Crystal, System, Method, Remark, Result
amorphous Ga-Zn mixed oxide with a molar Ga-to-Zn ratio of 1:1, "O atom (bonded to 2 Ga and 1 Zn; 3.05 Å from the defect) at an O vacancy (charge +2; the missing O was bonded to 1 Ga and 3 Zn; nearest metals Zn at 2.0 Å, Zn at 2.3 Å, Zn at 2.5 Å, Ga at 3.2 Å and Ga at 3.2 Å)", r2SCAN, "not checked against measurements; a learned potential made the glass; includes a lasting rearrangement of the glass; without the cell's charged background, about 0.2 eV higher per unit of positive charge; with the core hole its sign may differ", O 1s XPS binding energy shift (initial-state approximation) referenced to the mean of all O sites in the defect-free film 0.57 eV; initial-state ΔBE(O 1s) vs. the same atom without the defect 0.42 eV
a-InGaZnO4 model prepared by cooling at 3 K/ps, "O atom (neighbours Ga at 1.94 Å (which has 5 O), Zn at 2.00 Å (4 O), Zn at 2.00 Å (4 O), Ga at 2.05 Å (4 O); 2.39 Å from the defect) at interstitial H (charge -1; as H on metal; nearest metals Ga at 1.7 Å, Zn at 1.9 Å, Ga at 2.4 Å, Ga at 2.6 Å and Ga at 3.2 Å)", r2SCAN, "not checked against measurements; a learned potential made the glass; usually not the lowest form at this charge; without the cell's charged background, about 0.2 eV higher per unit of positive charge; with the core hole its sign may differ", O 1s XPS binding energy shift (initial-state approximation) referenced to the mean of all O sites in the defect-free film -0.16 eV; initial-state ΔBE(O 1s) vs. the same atom without the defect -0.75 eV
amorphous Ga-Zn mixed oxide with a molar Ga-to-Zn ratio of 1:5, "O atom (neighbours Ga at 1.85 Å (which has 4 O), Zn at 1.88 Å (4 O), Zn at 1.91 Å (4 O)), defect-free, quenched sample 2", r2SCAN, not checked against measurements; a learned potential made the glass, O 1s XPS binding energy shift (initial-state approximation) referenced to the mean of all O sites in the defect-free film -0.21 eV
amorphous form of Ga2O3, "O atom (neighbours Ga at 1.85 Å (which has 4 O), Ga at 1.89 Å (4 O), Ga at 2.05 Å (5 O); 3.57 Å from the defect) at an O vacancy (charge 0; the missing O was bonded to 2 Ga; nearest metals Ga at 1.3 Å, Ga at 1.6 Å, Ga at 3.0 Å, Ga at 3.5 Å and Ga at 3.7 Å)", r2SCAN, not checked against measurements; a learned potential made the glass; includes a lasting rearrangement of the glass; with the core hole its sign may differ, O 1s XPS binding energy shift (initial-state approximation) referenced to the mean of all O sites in the defect-free film -0.15 eV; initial-state ΔBE(O 1s) vs. the same atom without the defect -0.84 eV
a-In–Ga–Zn–O with cation ratio In:Ga:Zn = 3:1:2, "O atom (bonded to 2 In and 1 Ga; 2.82 Å from the defect) at an O vacancy (charge +2; the missing O was bonded to 3 In and 1 Zn; nearest metals In at 2.4 Å, In at 2.5 Å, In at 2.6 Å, Zn at 2.8 Å and In at 3.5 Å)", r2SCAN, "not checked against measurements; a learned potential made the glass; without the cell's charged background, about 0.2 eV higher per unit of positive charge; with the core hole its sign may differ", O 1s XPS binding energy shift (initial-state approximation) referenced to the mean of all O sites in the defect-free film -0.32 eV; initial-state ΔBE(O 1s) vs. the same atom without the defect 0.29 eV
amorphous In-Ga-Zn oxide (In:Ga:Zn = 2:3:1), "O atom (bonded to 3 Ga; 3.64 Å from the defect) at an O vacancy holding one H (charge -1; as H on metal; the missing O was bonded to 1 In, 2 Ga and 1 Zn; nearest metals Zn at 1.5 Å, Ga at 1.8 Å, Ga at 2.1 Å, Zn at 2.6 Å and In at 3.6 Å)", r2SCAN, "not checked against measurements; a learned potential made the glass; metals trap two of the electrons, and in HSE06 such forms are almost never as stable as charge +1; without the cell's charged background, about 0.2 eV higher per unit of positive charge; with the core hole its sign may differ", O 1s XPS binding energy shift (initial-state approximation) referenced to the mean of all O sites in the defect-free film 0.05 eV; initial-state ΔBE(O 1s) vs. the same atom without the defect -0.44 eV
amorphous In-Ga mixed oxide with a molar In-to-Ga ratio of 2:1, "O atom (of a hydroxyl; neighbours In at 2.11 Å (which has 5 O), In at 2.25 Å (5 O), In at 2.31 Å (6 O); H at 0.989 Å; 0.99 Å from the defect) at interstitial H (charge +1; as a hydroxyl; nearest metals In at 2.5 Å, In at 2.6 Å, Ga at 2.6 Å, In at 2.6 Å and In at 2.7 Å)", r2SCAN, "not checked against measurements; a learned potential made the glass; without the cell's charged background, about 0.2 eV higher per unit of positive charge; with the core hole its sign may differ", O 1s XPS binding energy shift (initial-state approximation) referenced to the mean of all O sites in the defect-free film 1.32 eV; initial-state ΔBE(O 1s) vs. the same atom without the defect 1.77 eV
amorphous In-Ga-Zn oxide (In:Ga:Zn = 2:2:1), "O atom (bonded to 1 In and 2 Ga; 3.23 Å from the defect) at interstitial H (charge -1; as a hydroxyl; nearest metals Ga at 2.7 Å, Zn at 2.7 Å, In at 2.9 Å, In at 2.9 Å and In at 3.1 Å)", r2SCAN, "not checked against measurements; a learned potential made the glass; metals trap two of the electrons, and in HSE06 such forms are almost never as stable as charge +1; without the cell's charged background, about 0.2 eV higher per unit of positive charge; with the core hole its sign may differ", O 1s XPS binding energy shift (initial-state approximation) referenced to the mean of all O sites in the defect-free film -0.10 eV; initial-state ΔBE(O 1s) vs. the same atom without the defect 0.03 eV